First-principles data

Formula & Space group & System & Functional & Remark & Result \\
\hline
BaSrPtSi & R3m & on the lattice of BaSrPtGe & DFT (LDA) & - & electronic DOS in a window of about ±0.2 eV centered on the Fermi energy 0.669 states/eV per atom; avg. Fermi velocity v$_{F}$ 2.596 10⁵ m/s \\
In1 N1 Zr2 & No. 160 & - & hybrid DFT (HSE06) & - & electronic DOS in a window of about ±0.2 eV centered on the Fermi energy 0.343 states/eV per atom; avg. Fermi velocity v$_{F}$ 5.068 10⁵ m/s \\
tungsten (W) & No. 223 & -1.2% (110) biaxial strain & DFT (PBEsol) & - & electronic DOS in a window of about ±0.2 eV centered on the Fermi energy 0.313 states/eV per atom; total energy per atom referenced to zero strain 7.699 meV/atom; mean in-plane stress σ$_{∥}$ (positive = tensile) -6.509 GPa \\
Y3LuB4 & Cm & +1.6% biaxial strain in the (001) plane, other dimensions held & MS-B86bl & - & electronic DOS in a window of about ±0.2 eV centered on the Fermi energy 0.627 states/eV per atom; total energy per atom referenced to zero strain 6.098 meV/atom; mean in-plane stress σ$_{∥}$ (positive = tensile) 3.406 GPa \\
Nb2Co3Cu & R-3m & - & PBEsol+SOC & - & electronic DOS in a window of about ±0.2 eV centered on the Fermi energy 1.356 states/eV per atom \\
In1 V2 & No. 139 & - & AM05 & - & electronic DOS in a window of about ±0.2 eV centered on the Fermi energy 0.721 states/eV per atom; avg. Fermi velocity v$_{F}$ 3.407 10⁵ m/s \\
Mn2 Ru1 Ti2 & No. 166 & - & SCAN+rVV10 & doubtful & electronic DOS in a window of about ±0.2 eV centered on the Fermi energy 0.955 states/eV per atom; spin polarization ratio near the Fermi energy -37.32 %; maximum local spin moment 3.325 μ_B \\
Nb2 Pd1 Si2 & No. 71 & +1.5% strain along [100], no Poisson relaxation & hybrid DFT (HSE06) & - & electronic DOS in a window of about ±0.2 eV centered on the Fermi energy 0.222 states/eV per atom; total energy per atom referenced to zero strain 3.499 meV/atom; σ$_{uniaxial}$ (tensile > 0) 4.887 GPa \\
C1 N1 Nb1 Ta1 & No. 44 & - & DFT (LDA) & - & electronic DOS in a window of about ±0.2 eV centered on the Fermi energy 0.573 states/eV per atom; avg. Fermi velocity v$_{F}$ 3.237 10⁵ m/s; directionally averaged bare plasma frequency 4.320 eV; ⟨ρλ⟩ (orientational average) 9.593 10⁻¹⁶ Ω m² \\
Se4 Sn1 Ti1 & No. 12 & +1.2% (100) biaxial strain & HSEsol+SOC & - & electronic DOS in a window of about ±0.2 eV centered on the Fermi energy 0.220 states/eV per atom \\
Mo1 Ti3 & No. 63 & - & hybrid DFT (HSE06) & - & electronic DOS in a window of about ±0.2 eV centered on the Fermi energy 0.740 states/eV per atom \\
Cd4 Se1 Te3 & No. 166 & - & r²SCAN+rVV10 & - & electronic DOS in a window of about ±0.2 eV centered on the Fermi energy 0.359 states/eV per atom \\
ScPt5Si & P4/mmm & - & DFT (LDA) & - & electronic DOS in a window of about ±0.2 eV centered on the Fermi energy 0.363 states/eV per atom \\
Ca1 La1 S2 & No. 123 & - & DFT (r2SCAN) & - & electronic DOS in a window of about ±0.2 eV centered on the Fermi energy 0.305 states/eV per atom; avg. Fermi velocity v$_{F}$ 7.357 10⁵ m/s; polycrystalline shear modulus in the Voigt-Reuss-Hill approximation 43.30 GPa; polycrystalline Young's modulus (Hill) 108.5 GPa; single-crystal elastic constant C11 126.2 GPa; single-crystal elastic constant C12 71.22 GPa \\
Al1 Ir1 Rh1 Zn1 & No. 216 & - & LAK & - & electronic DOS in a window of about ±0.2 eV centered on the Fermi energy 0.232 states/eV per atom; avg. Fermi velocity v$_{F}$ 9.900 10⁵ m/s \\
Nb1 Ni2 & No. 71 & - & DFT (PBEsol) & - & electronic DOS in a window of about ±0.2 eV centered on the Fermi energy 0.731 states/eV per atom; avg. Fermi velocity v$_{F}$ 3.911 10⁵ m/s; polycrystalline shear modulus in the Voigt-Reuss-Hill approximation 68.21 GPa; polycrystalline Young's modulus (Hill) 185.4 GPa; Poisson's ratio from the Hill-averaged bulk and shear moduli 0.359; isotropic aggregate V$_{P}$ 5.801 km/s \\
Co1 Si1 Ta4 & No. 97 & +0.8% uniaxial deformation along [110] & HSE03+SOC & - & electronic DOS in a window of about ±0.2 eV centered on the Fermi energy 0.734 states/eV per atom; total energy per atom referenced to zero strain 0.998 meV/atom; σ$_{uniaxial}$ (tensile > 0) 2.538 GPa \\
Cu1 Ni4 Sc1 & No. 216 & at 6 GPa & DFT (LDA) & - & electronic DOS in a window of about ±0.2 eV centered on the Fermi energy 0.964 states/eV per atom \\
Mo1 Si4 Ti2 V1 & No. 25 & - & HLE17 & - & electronic DOS in a window of about ±0.2 eV centered on the Fermi energy 0.667 states/eV per atom \\
Co1 Ge1 Ni1 Si3 & No. 160 & - & vdW-DF2 & - & electronic DOS in a window of about ±0.2 eV centered on the Fermi energy 0.282 states/eV per atom \\
A15 trichromium silicide & - & - & DFT (PBEsol) & - & electronic DOS in a window of about ±0.2 eV centered on the Fermi energy 0.667 states/eV per atom \\
N2 Y3 & No. 164 & - & DFT (r2SCAN) & - & electronic DOS in a window of about ±0.2 eV centered on the Fermi energy 0.296 states/eV per atom; directionally averaged bare plasma frequency 3.231 eV; ħω_p,ab 3.812 eV; c-axis Drude plasma frequency 1.497 eV; ⟨ρλ⟩ (orientational average) 23.70 10⁻¹⁶ Ω m²; ρ$_{0λ}$ within the basal plane 17.02 10⁻¹⁶ Ω m² \\
Pd2 Sc1 & No. 70 & - & WC & - & electronic DOS in a window of about ±0.2 eV centered on the Fermi energy 0.484 states/eV per atom \\
La3RuZn2 & P4/mmm & -0.8% biaxial strain in the (001) plane & OFR2 & - & electronic DOS in a window of about ±0.2 eV centered on the Fermi energy 1.033 states/eV per atom; total energy per atom referenced to zero strain 1.010 meV/atom; mean in-plane stress σ$_{∥}$ (positive = tensile) -0.538 GPa \\